ordered Mg0.2Zn0.8O (space group I-4)
functional: DFT-LDA
remark: without LO-TO splitting
highest zone-center phonon frequency: 574 cm⁻¹

ordered BCl0.5Br2.5 (space group Pm), P = 2 GPa
functional: vdW-DF
calculated band gap: 3.40 eV

Al5P2As3 (space group Imm2)
functional: r2SCAN meta-GGA
remark: doubtful
mean electron effective mass: 0.33 electron masses

Al2Sn2Se3S (space group Fmm2), -3% uniaxial strain along [010]
functional: r2SCAN meta-GGA
volume: 25.5 Å³ per atom

Mg2Se4TeZn3 (space group R3m), uniaxially strained by -1.2% along [1-100]
functional: HSE06 hybrid DFT
mean transverse strain: 0.356 %

ordered Mg0.25Zn0.75Se (space group R3m)
functional: PET-MAD-S 1.6 (machine-learned potential)
remark: without LO-TO splitting
highest zone-center phonon frequency: 326 cm⁻¹

Ba2MnO3 (space group Immm)
functional: r2SCAN meta-GGA
formation energy: -2.55 eV per atom

ordered Zr4Al0.5In0.5 (space group P4/m)
functional: r2SCAN meta-GGA
density of states within about 0.4 eV of the Fermi level: 1.005 states/eV per atom
highest zone-centre vibration of the computed cell: 281.5 cm⁻¹
energy of mixing from Zr4Al and Zr4In in the I4/m structure: -9.000 meV/atom

CaNi2P2 (space group I4/mmm)
functional: DFT (PBEsol)
lowest optical phonon at the zone centre (negative if imaginary): 140.1 cm⁻¹

K3Rb3S2Se3Te (space group R3), uniaxial ε_[1-100] = +1.5%, ε⊥ = 0
functional: AM05
calculated smallest direct gap: 1.131 eV

Mg3S3SeZn (space group R3m), under biaxial strain of +0.5% in the (11-20) plane
functional: r2SCAN meta-GGA
static dielectric constant: 7.2

infinite-layer LaNiO2, ε_biax = -2.4% in the (001) plane, all other strains zero
functional: r2SCAN meta-GGA
net magnetic moment: 0.23 μB per atom

ordered MgTe0.5Se0.5 (space group P4/nmm), 2/2 superlattice
functional: DFT (PBEsol)
bulk modulus: 55 GPa

CuGe (space group P63/mmc)
functional: vdW-DF3-opt2
remark: doubtful
mean Fermi velocity: 10.17 10⁵ m/s

AlLaPt (space group P4/nmm)
functional: MACE-MPA-0 (machine-learned potential)
remark: without LO-TO splitting
highest zone-center phonon frequency: 271 cm⁻¹

Ge2HfO8Pb (space group Cmmm)
functional: DFT-LDA
mean electron effective mass: 0.25 electron masses